Within PET-OMat-S (machine-learned potential), Co₂NiCu (P2₁/m, #11) (remark: without LO-TO splitting) is found to have a highest zone-center phonon frequency of 285 cm⁻¹.
HfPdAg (I4mm, #107) was studied in vdW-DF2, where its density of states within about 0.2 eV of the Fermi level equals 0.462 states/eV per atom and its mean Fermi velocity equals 4.769 10⁵ m/s.
V₂TiReS₈ (Pmm2, #25) (Pmm2 ordered phase, 57% dissimilar pairs) was studied in BEEF-vdW, where its net magnetic moment equals 0.10 μB per atom.
InNi₈CuSn₂ (P3m1, #156) was studied in HISS, where its density of states within about 0.4 eV of the Fermi level equals 0.385 states/eV per atom.
Within PET-MAD-S 1.6+D3(BJ) (machine-learned potential), ordered Rb₁.₅K₀.₅CuAs (Pm, #6) (remark: without LO-TO splitting) is found to have a highest zone-center phonon frequency of 273 cm⁻¹.
Measurements on CaMoO4 (I41/a) find a = 5.22, c = 11.42 Å (powellite, natural mineral) and a density of 4.35 g/cm³. scheelite-type CaMoO4 (I41/a) was studied in HSE06, where its lattice constant a equals 5.247 Å, its lattice constant c equals 11.46 Å, its density equals 4.210 g/cm³ and its mean distance to the nearest neighbour equals 1.881 Å.
Within PET-OMAD-S (machine-learned potential), NiAl₃ (Pmmm, #47) is found to have a lowest optical phonon at the zone centre (negative if imaginary) of 156.8 cm⁻¹.
Within r2SCAN, BaIrSn (P4/nmm, #129) is found to have a formation energy of -0.52 eV per atom.
ZrMoN₂ (P6̄, #174) was studied in r2SCAN, where its density equals 7.601 g/cm³, its mean distance to the nearest neighbour equals 2.100 Å, its lattice constant a equals 5.274 Å, its lattice constant c equals 5.854 Å and its mean distance from the Mo site to its first shell of neighbours equals 2.119 Å.
Within vdW-DF3-opt1, ordered HgSnSe₀.₅Te₁.₅ (C2/m, #12) is found to have a density of states within about 0.2 eV of the Fermi level of 0.392 states/eV per atom.
Within PET-OMAD-S (machine-learned potential), Zn₂TiTe₄ (I4̄2m, #121) is found to have an elastic constant C44 of 13.80 GPa, a Poisson's ratio (Hill average) of 0.301, a longitudinal speed of sound in a polycrystal of 2.764 km/s, a transverse speed of sound in a polycrystal of 1.476 km/s and an elastic Debye temperature of 158.2 K.
Within PBEsol, Co4AgRu5 (P4/mmm) (+1% uniaxial strain along [100]) is found to have a density of states within about 0.2 eV of the Fermi level of 1.244 states/eV per atom, a spin polarisation near the Fermi level of -9.17 %, a largest spin moment on one atom of 0.918 μB, an energy relative to the unstrained cell of 1.147 meV/atom and a uniaxial stress, positive in tension of 3.147 GPa.